{"formula": "Sr2AuSn6", "sg": "Amm2", "xc": "DFT-r2SCAN", "average Bader volume of Sr [Å3]": 20.5, "average Bader volume of Au [Å3]": 28.4, "average Bader volume of Sn [Å3]": 32.4}
{"formula": "intermetallic Ti2In", "sg": "I4/mmm, tetragonal", "xc": "DFT-r2SCAN", "L* value": 76, "CIE 1976 a* coordinate": 1, "CIELAB b*": 1, "C* value in CIELAB color space": 1}
{"formula": "Ba2Pd3As (barium palladium arsenide)", "sg": "Pmm2, orthorhombic", "xc": "DFT-r2SCAN", "density of states at the Fermi level [per eV per atom]": 0.45}
{"formula": "intermetallic Ag4InBi", "sg": "F-43m, cubic", "xc": "DFT-r2SCAN", "real part of the relative permittivity at 633 nm": -6.0, "Im(ε) at 633 nm": 22}
{"formula": "intermetallic YCo3Sn2", "sg": "P6/mmm, hexagonal", "xc": "DFT-r2SCAN", "avg. Bader charge (Y) [e]": 1.68, "avg. Bader charge (Co) [e]": -0.42, "avg. Bader charge (Sn) [e]": -0.20}
{"formula": "Mn2PdTe4", "sg": "C2/m", "xc": "DFT-r2SCAN", "Mn 3d projected DOS at the Fermi level (states/eV per Mn atom)": 0.24, "Pd 4d projected DOS at the Fermi level (states/eV per Pd atom)": 0.40, "Te 5s projected DOS at the Fermi level (states/eV per Te atom)": 0.019, "Te 5p projected DOS at the Fermi level (states/eV per Te atom)": 0.46}
{"formula": "intermetallic Rh2IrPt2", "sg": "Immm, orthorhombic", "xc": "DFT-r2SCAN", "elastic shear modulus [GPa]": 141, "Young's modulus E [GPa]": 364, "Poisson's ratio ν": 0.30, "ρ [g cm⁻³]": 18.1, "hydrostatic bulk modulus [GPa]": 297, "universal anisotropy index (5G_V/G_R + K_V/K_R − 6)": 0.26}
{"formula": "Rh2Se3", "sg": "Pbcn", "xc": "DFT-r2SCAN", "elastic shear modulus [GPa]": 67.2, "Young's modulus E [GPa]": 173, "Poisson's ratio ν": 0.29, "ρ [g cm⁻³]": 8.02, "hydrostatic bulk modulus [GPa]": 134, "universal anisotropy index (5G_V/G_R + K_V/K_R − 6)": 0.33}
{"formula": "intermetallic In6Al7", "sg": "R-3m, rhombohedral", "xc": "DFT-r2SCAN", "density of states at the Fermi level [per eV per atom]": 0.39}
{"formula": "Ba2TiVS6 (barium titanium vanadium sulfide)", "sg": "P-3m1, trigonal", "xc": "DFT-r2SCAN", "single-crystal elastic constant C11 [GPa]": 86.4, "single-crystal elastic constant C12 [GPa]": 37.5, "single-crystal elastic constant C13 [GPa]": 19.5, "single-crystal elastic constant C33 [GPa]": 128, "single-crystal elastic constant C44 [GPa]": 0.7, "single-crystal elastic constant C14 [GPa]": 1.4}
{"formula": "InTe", "sg": "R-3m", "experiment": "InTe (tetragonal, I4/mcm): electron mass 0.09 m_e", "xc": "r²SCAN+rVV10", "in-plane electron effective mass m*_ab [m0]": 0.29, "effective electron mass in the c direction [m0]": 0.22}
{"formula": "intermetallic La2Ru3Sn5", "sg": "Ibam, orthorhombic", "xc": "DFT-r2SCAN", "calculated E_gap [eV]": 0.00}
{"formula": "Al", "sg": "P4132, cubic", "xc": "DFT-r2SCAN", "L* value": 97, "CIE 1976 a* coordinate": 0.00, "CIELAB b*": 0.00, "C* value in CIELAB color space": 0.00}
{"formula": "EuHgSnS4 (europium mercury tin sulfide)", "sg": "Ama2, orthorhombic", "experiment": "EuHgSnS4 (orthorhombic): density 5.599 g/cm³ (single crystal, calculated from X-ray cell)", "xc": "r²SCAN+rVV10", "elastic shear modulus [GPa]": 21.0, "Young's modulus E [GPa]": 54.1, "Poisson's ratio ν": 0.29, "ρ [g cm⁻³]": 5.70, "hydrostatic bulk modulus [GPa]": 40.6, "universal anisotropy index (5G_V/G_R + K_V/K_R − 6)": 0.44}
{"formula": "intermetallic Nb8V2Mo", "sg": "C2/m, monoclinic", "xc": "DFT-r2SCAN", "density of states at the Fermi level [per eV per atom]": 1.06}
{"formula": "CaHg2TeO6", "sg": "R-3", "xc": "DFT-r2SCAN", "avg. Bader charge (Ca) [e]": 1.63, "avg. Bader charge (Hg) [e]": 1.07, "avg. Bader charge (Te) [e]": 3.43, "avg. Bader charge (O) [e]": -1.20}
{"formula": "intermetallic Ca2PdGa12", "sg": "P4/mmm, tetragonal", "xc": "DFT-r2SCAN", "reflectance trough wavelength [nm]": 690, "R at the reflectance dip [%]": 58}
{"formula": "RbMg4Mn6O15 (rubidium magnesium manganese oxide)", "sg": "Im-3m, cubic", "xc": "r²SCAN+U", "L* value": 38, "CIE 1976 a* coordinate": 0.00, "CIELAB b*": -14, "C* value in CIELAB color space": 14}
{"formula": "YNi2Sb2 (yttrium nickel antimonide)", "sg": "P4/nmm, tetragonal", "xc": "DFT-r2SCAN", "d_NN(Ni–Sb) [Å]": 2.46, "d_NN(Y–Ni) [Å]": 3.20}
{"formula": "Sr4Zn3Si", "sg": "Pmm2", "xc": "DFT-r2SCAN", "volume-normalised absorption cross-section of a small spherical particle in water over 400–700 nm [μm²/μm³]": 33, "volume-normalised absorption cross-section of a small spherical particle in water over 700–1350 nm [μm²/μm³]": 8.6}
{"formula": "intermetallic Zr2PdGa2", "sg": "P4/mbm, tetragonal", "xc": "DFT-r2SCAN", "single-crystal elastic constant C11 [GPa]": 184, "single-crystal elastic constant C12 [GPa]": 129, "single-crystal elastic constant C13 [GPa]": 101, "single-crystal elastic constant C33 [GPa]": 197, "single-crystal elastic constant C44 [GPa]": 104, "single-crystal elastic constant C66 [GPa]": 77.6}
{"formula": "intermetallic La4Rh2Pd", "sg": "I-42d, tetragonal", "xc": "DFT-r2SCAN", "palladium 4d occupation number per atom": 9.2, "centroid of the occupied Pd 4d PDOS (E_F = 0) [eV]": -3.55}
{"formula": "Ba4BiSbO8", "sg": "Cmmm, orthorhombic", "xc": "DFT-r2SCAN", "E_hull [meV/atom]": 5, "cohesive energy E_c [eV atom⁻¹]": 4.96, "ρ [g cm⁻³]": 6.76, "E_form (SOC) [eV atom⁻¹]": -2.367}
{"formula": "intermetallic CoNiZn2", "sg": "I4/mmm, tetragonal", "xc": "DFT-r2SCAN", "average on-site plus induced spin moment μ_s per Co [Bohr magnetons]": 1.79}
{"formula": "C9H6O8Pb2", "sg": "P-1", "xc": "r²SCAN+rVV10", "single-crystal elastic constant C44 [GPa]": 23.6, "single-crystal elastic constant C55 [GPa]": 12.7, "single-crystal elastic constant C66 [GPa]": 16.0, "single-crystal elastic constant C14 [GPa]": -5.5, "single-crystal elastic constant C15 [GPa]": -3.4, "single-crystal elastic constant C16 [GPa]": 1.5}
{"formula": "CaTbMo2O8", "sg": "I-4", "xc": "DFT-HSE06", "remark": "4f levels left out", "calculated minimum direct band gap [eV]": 1.59}
{"formula": "SrMgGa2Si (strontium magnesium gallium silicide)", "sg": "Imm2, orthorhombic", "xc": "DFT-r2SCAN", "resistivity–mean free path product along the worst axis [×10⁻¹⁶ Ω m²]": 39.3}
{"formula": "Cs2Sb4O7", "sg": "P-1", "xc": "DFT-r2SCAN", "cesium 5p occupation number per atom": 5.9, "centre of gravity of the occupied Cs 5p states with respect to the top of the valence band [eV]": -7.72, "antimony 5s occupation number per atom": 1.4, "centre of gravity of the occupied Sb 5s states with respect to the top of the valence band [eV]": -6.22, "antimony 5p occupation number per atom": 1.6, "centre of gravity of the occupied Sb 5p states with respect to the top of the valence band [eV]": -3.23}
{"formula": "YPS4", "sg": "C2/m, monoclinic", "xc": "r²SCAN+rVV10", "m_dh* [m0]": 3.3, "effective density of states in the valence band at room temperature [per cm³]": 1.5e+20, "E(VB) − E(VB−1) [eV]": 0.31}
{"formula": "Sc2InAlC (scandium indium aluminum carbide)", "sg": "P4/mmm, tetragonal", "xc": "DFT-r2SCAN", "unscreened Drude plasma frequency ħω_p [eV]": 2.30, "lowest volume plasmon energy E_p [eV]": 14.09, "total solar absorptance of an opaque surface [%]": 46, "luminous transmittance of a 10 nm thick film [%]": 24, "width of the hyperbolic frequency range [eV]": 0.00, "mean interband ε″ (800–2500 nm)": 31}
{"formula": "Ti4Pt2O (titanium platinum oxide)", "sg": "Fd-3m, cubic", "xc": "DFT-r2SCAN", "titanium 3d occupation number per atom": 2.8, "centroid of the occupied Ti 3d PDOS (E_F = 0) [eV]": -2.38, "platinum 5d occupation number per atom": 8.8, "centroid of the occupied Pt 5d PDOS (E_F = 0) [eV]": -4.49, "oxygen 2p occupation number per atom": 4.9, "centroid of the occupied O 2p PDOS (E_F = 0) [eV]": -7.22}
{"formula": "intermetallic MgIrGa", "sg": "I4mm, tetragonal", "xc": "DFT-r2SCAN", "electronic density of states N(E_F) with SO coupling [per eV per atom]": 0.27}